| formula | theory | distance to the nearest N atom (at its lowest site) [Å] | height above the clean surface's outermost atom (at its lowest site) [Å] | Bader charge (at its lowest site) [e] | magnitude of its Hirshfeld spin moment (at its lowest site) [μB] |
|---|---|---|---|---|---|
| isolated Pd adatom on the bare GaN(10-10) surface | r2SCAN+rVV10 | 2.06 | 1.62 | 0.01 | 0.00 |